Calculated properties

According to a mean-field microkinetic model on r2SCAN+rVV10//rev-vdW-DF2 (worse than guessing on published processes), ABC-type thermal Rh ALD on Rh(100) (A: Rh(acac)(CO)2, B: O2, C: H2) (doses: 10 Pa for 2 s then 100 Pa for 10 s then 100 Pa for 10 s, with 5 s purges, acac: acetylacetonate) (remark: this model missed its lab check; the model has no sink for the precursor's carbon, so any that stays limits growth; no sign that the precursor is stable; saturation is unsure, as dense layers rebuild the surface) has a highest temperature of the ALD window (scanned from 50 to 400 °C) of 400 °C.
According to a mean-field microkinetic model on optB88-vdW//rev-vdW-DF2 (worse than guessing on published processes), thermal ALD of W on W(110) from W(CH3)6, then O3, then H2 (doses: 10 Pa for 2 s then 100 Pa for 10 s then 100 Pa for 10 s, with 5 s purges) (remark: this model missed its lab check; the model has no sink for the precursor's carbon, so any that stays limits growth; no sign that the precursor is stable; saturation is unsure, as dense layers rebuild the surface) has a highest temperature of the ALD window (scanned from 50 to 400 °C) of 400 °C.